Simulation summary

At the r²SCAN+rVV10 level, Cmcm TiSi2(021) on F-43m AlSb(110) shows a smallest cross-interface atomic separation of 2.41 Å and an interface dipole barrier of 0.643 eV.

At the r²SCAN+rVV10 level, the tetragonal SrAu2O4(112)/hexagonal CdSe(10-10) interface shows an interfacial work of separation of 1.46 J m-2, a smallest cross-interface atomic separation of 2.09 Å and an interface dipole barrier of 0.247 eV.